Calculated properties

orthorhombic BiNbO4 (110) covered by hexagonal BN (0001) / r²SCAN+rVV10 / work of separation: 0.24 J/m² / shortest distance across: 2.52 Å / interface dipole: 0.03 eV
cubic ScNiSb (110) covered by cubic La2Hf2O7 (110) / r²SCAN+rVV10 / work of separation: 0.95 J/m² / shortest distance across: 2.00 Å / interface dipole: -1.32 eV
I4mm BaSrTi2O6(100) [perovskite (110)] on P-4m2 HgCdTe2(100) [zincblende (110)] / r²SCAN+rVV10 / work of separation: 0.57 J/m² / shortest distance across: 2.21 Å / interface dipole: -0.69 eV
cubic GaP (111)B covered by WC-type ZrTe (11-20) / r²SCAN+rVV10 (remark: this method failed a lab check: work of separation) / work of separation: 1.64 J/m²